Calculated properties

r2SCAN predicts that a Hf atom (bonded to 6 O at 2.05 to 2.76 Å and 1 Al at 2.97 Å; 2.4 Å into the amorphous HfO2 from the electrode's outer plane) in a stack of amorphous HfO2 capacitor with Ti3AlC(001) electrodes (remark: one small model of the interface; the stack's own moments are left out) has a ground-state net Bader charge on the hafnium atom of 2.22 e and an electron accumulation on the atom upon its core ionization, counted over bands within approx. 1 eV of the Fermi level of 0.80. r2SCAN predicts that cleavage through a sheet of As on Si sites in the (100) plane of Si (Fd-3m) (1.69 As per nm² or 1 per 4 primitive cells of the plane, neutral cell, cut between atomic planes 1.36 Å apart, with As in the crystal before cleaving) has a Bader charge on As of -1.08 e, a shortest As-Si interatomic distance of 2.426 Å and an out-of-plane expansion at the sheet of -0.01 Å.